crystal, space group, case, theory, remark, result
La8P3Se5, R-3m, "neutral Se-on-P antisite, 32-atom cell", r²SCAN+rVV10, -, "near-Fermi-level density of states (DOS, window half-width ≈ 0.4 eV) 0.450 states/eV per atom"
Ta3Si5C8, Pm, "Sb_Si defect (site 4 of 5), substitution level 1/10", DFT (PBEsol), -, "near-Fermi-level density of states (DOS, window half-width ≈ 0.4 eV) 0.307 states/eV per atom"
VNi3, P63/mmc, -, DFT (PBEsol), -, bulk modulus K 242 GPa
La2Rh3Ge, P63/mmc, "(10-10) facet, t_film = 14.6 Å", r2SCAN meta-GGA, -, "near-Fermi-level density of states (DOS, window half-width ≈ 0.2 eV) 0.637 states/eV per atom"
V3Ru2, P4/mmm, -, r2SCAN meta-GGA, -, "near-Fermi-level density of states (DOS, window half-width ≈ 0.2 eV) 1.067 states/eV per atom"
BaMgSi, Pnma, "Cu_Mg defect, substitution level 1/8", DFT (PBEsol), -, calculated energy gap between occupied and unoccupied states 0.000 eV
brucite-type H2CoO2, -, "atomically thin sheet, 1-layer slab", rMGGAC, -, calculated energy band gap 0.00 eV
Fe3CuSb12, R-3, "neutral v_Fe defect, cell size N_atoms = 32", r2SCAN meta-GGA, doubtful, average nearest-neighbor outward relaxation at the defect site -0.030 Å; largest displacement magnitude among host-lattice atoms 0.126 Å